DFT results

* clean Pt(111), C atom (in C10H9Ru; bonded to H, 2 C and Ru; one of 9 alike) of the adsorbed product of the step RuCp2 → C10H9Ru* + H* (RuCp2 dissociates at a C-H bond of a ring), surface concentration Γ = 0.94 nm⁻²: PBEsol ΔSCF on r²SCAN+rVV10 geometries (remark: its lab check passed, but had no case like this; the program warned about the relaxation's electronic state; the product may have lower forms; a charge-transfer final state, so the main line may lie higher) C 1s core-level binding energy relative to EF (calibrated against one experimental peak) 284.89 eV